crystal	space group	method	E_f [eV per atom]
post-titanite CaGe2O5	-	r²SCAN+D3(BJ)	-2.34
TiNb2Mo2Co intermetallic	I4/mmm	SevenNet-0 (machine-learned potential)	-0.24